DFT (r2SCAN) gives Cs2RbCa2Mo2O8(AsO4) in C2/c a bulk modulus B_0 of 45 GPa.
DFT (r2SCAN) predicts that Ba2MgPd6 in No. 225 has a bulk modulus B_0 of 66 GPa.
DFT (r2SCAN) predicts that Hf3Al3C5 in No. 194 has a bulk modulus B_0 of 213 GPa.
DFT (r2SCAN) gives RbAsP2O7 in No. 2 a bulk modulus B_0 of 19 GPa.
r²SCAN+rVV10 predicts that Zn3GeP2Se2 in No. 6 has a bulk modulus B_0 of 75 GPa.
DFT (r2SCAN) predicts that BaGa2Al2Se7 in No. 31 has a bulk modulus B_0 of 28 GPa.
r²SCAN+U gives MgWOF5 in No. 75 a bulk modulus B_0 of 46 GPa.
DFT (r2SCAN) gives YTa2NbO6 in No. 63 a bulk modulus B_0 of 177 GPa.